First-principles data

The (001) surface plane of CaP4 (space group P2_1/c) (top layer P, then P and P, from the bulk band edges) was studied in HSE06 hybrid DFT, where its electron affinity equals 4.4 eV.
The (1-10) surface plane of Mo5Cu4O17 (space group P-1) (top layer O, then Cu, O and 2 O, from the bulk band edges) was studied in r2SCAN meta-GGA, where its electron affinity equals 4.9 eV.
Within r2SCAN meta-GGA, the (010) surface plane of BaSiN2 (space group Cmce) (top layer Ba, then 2 N, from the bulk band edges) (remark: The ionisation energy lies outside the usual range, so it may be wrong) is found to have an electron affinity of -1.8 eV.
Within HSE06 hybrid DFT, the (001) surface of Y2ZrS5 (space group Pnma) (ending in S over 3 S, from the bulk band edges) is found to have an electron affinity of 4.6 eV.
The (10-10) surface plane of NbLi2F6 (space group P-31m) (top layer LiF2, then NbF2, from the bulk band edges) was studied in r2SCAN meta-GGA, where its electron affinity equals 3.2 eV.
Within r2SCAN meta-GGA, the (010) surface plane of monoclinic sodium antimony disulfide (top layer Na, then Sb, from the bulk band edges) is found to have an electron affinity of 3.3 eV.
Within r²SCAN+rVV10, the (001) surface plane of β-silver tetraiodomercurate (top layer a half-occupied layer of Ag, then 2 I, from the bulk band edges) is found to have an electron affinity of 4.7 eV.
The (001) surface plane of monoclinic praseodymium aluminum borate (top layer O, then O and Al, from the bulk band edges) was studied in r2SCAN meta-GGA (remark: 4f levels left out), where its electron affinity equals 2.2 eV.
Within r2SCAN meta-GGA, the (11-20) surface of Ba4HfO6 (space group R-3c) (ending in 2 Ba over 2 O, from the bulk band edges) is found to have an electron affinity of 0.0 eV.
Within r²SCAN+U, the (10-10) surface of MnSnVF6 (space group P-31c) (ending in half a plane of Sn2F4 over MnV, from the bulk band edges) is found to have an electron affinity of 1.9 eV.
The (10-11) surface plane of Ba6SrZrB6O18 (space group R-3) (top layer BO, then SrO2, from the bulk band edges) was studied in HSE06 hybrid DFT, where its electron affinity equals 1.1 eV.
The (110) surface plane of CuLa4LiO8 (space group Cmmm) (top layer a half-occupied layer of Li, then La, from the bulk band edges) was studied in r2SCAN meta-GGA, where its electron affinity equals 2.3 eV.
The (110) surface plane of BaTe2 (barium ditelluride) (space group I4/mcm) (top layer a half-occupied layer of Te, then Te, from the bulk band edges) was studied in r²SCAN+rVV10, where its electron affinity equals 3.9 eV.
The (112) surface plane of low-temperature tetragonal NiLa2O4 (top layer O, then a half-occupied layer of O and LaO, from the bulk band edges) was studied in HSE06 hybrid DFT, where its electron affinity equals 1.3 eV.
Within r2SCAN meta-GGA, the (10-10) surface plane of Ca3SeS2 (space group P-3m1) (top layer a half-occupied layer of CaSe, then CaS, from the bulk band edges) is found to have an electron affinity of 2.5 eV.
The (110) surface of YCu2O4 (space group I41/a) (ending in O over 2 Cu, from the bulk band edges) was studied in r2SCAN meta-GGA, where its electron affinity equals 5.3 eV.
Within r2SCAN meta-GGA, the (10-12) surface plane of TiZr2Ba3O9 (space group P-3m1) (top layer a half-occupied layer of O, then Ba3Zr2TiO3, from the bulk band edges) is found to have an electron affinity of 3.2 eV.
Within HSE06 hybrid DFT, the (101) surface plane of MgP2 (space group P4_32_12) (top layer MgP, then P, from the bulk band edges) is found to have an electron affinity of 3.4 eV.
The (110) surface plane of K2MnF4 (potassium tetrafluoromanganate(II)) (space group I4/mmm) (top layer a half-occupied layer of F, then K2MnF2, from the bulk band edges) was studied in HSE06 hybrid DFT, where its electron affinity equals 1.2 eV.
The (001) surface plane of PbZrO3 (lead zirconate) (space group I4/mcm) (top layer PbO, then ZrO2, from the bulk band edges) was studied in r2SCAN meta-GGA, where its electron affinity equals 3.1 eV.
The (100) surface plane of Nd7S6Cl9 (space group P2/c) (top layer a half-occupied layer of Cl, then Cl and Nd, from the bulk band edges) was studied in r²SCAN+rVV10 (remark: 4f levels left out), where its electron affinity equals 3.0 eV.
Within HSE06 hybrid DFT, the (0001) surface plane of SnNiTeO6 (space group P-31c) (top layer Sn, then 3 O, from the bulk band edges) is found to have an electron affinity of 4.7 eV.
The (10-1) surface plane of TaSrF7 (space group P2_1/m) (top layer F, then 2 F, from the bulk band edges) was studied in r2SCAN meta-GGA, where its electron affinity equals 3.7 eV.
Within r²SCAN+rVV10, the (111) surface plane of NaCl-type manganese telluride (top layer a half-occupied layer of Mn, then Te, from the bulk band edges) is found to have an electron affinity of 4.7 eV.